Computed values

crystal & space group & theory & result \\
\hline
LaSc4S6 & Cmcm & r2SCAN meta-GGA & interband ε2 (3 eV) 2.2; interband ε2 (5 eV) 7.9 \\
Cu1 Ti1 Zn11 & C2/m & r2SCAN meta-GGA & mean Bader charge (Ti) 1.27 e; mean Bader charge (Cu) -0.32 e; mean Bader charge (Zn) -0.09 e \\
Ce1 La1 N4 Ta1 & Cmcm & r2SCAN meta-GGA & electron mass (along a) 0.24 m_e; electron mass (along c) 0.25 m_e \\
C$_{8}$H$_{6}$O$_{6}$Pb & P$\bar{1}$ & r2SCAN+rVV10 & energy above hull 140 meV/atom; cohesive energy 5.25 eV/atom; density 3.30 g/cm³; formation energy with spin-orbit coupling -0.666 eV/atom \\
FrNa3Li12Ge4O16 & I4/m & r2SCAN meta-GGA & energy above hull 6 meV/atom; density 3.77 g/cm³; formation energy with spin-orbit coupling -2.066 eV/atom \\
KSrP & Pnma & r2SCAN+rVV10 & electron mass (along a) 0.26 m_e; electron mass (along b) 0.27 m_e; electron mass (along c) 0.28 m_e \\
K2 Nb5 O15 Y1 & Cmmm & GW (G0W0 from r2SCAN) & calculated least direct gap 3.95 eV; quasiparticle weight at valence top 0.73; quasiparticle weight at conduction bottom 0.78; calculated band gap with spin-orbit coupling 3.19 eV; calculated least direct gap with spin-orbit coupling 3.94 eV \\
Bi3 Ca3 La1 & P2$_{1}$3 & r2SCAN+rVV10 shifted to the HSE06 gap & direct absorption at 589 nm 40 per μm; efficiency of an ideal solar cell 0.5 μm thick by direct absorption 30.2 % \\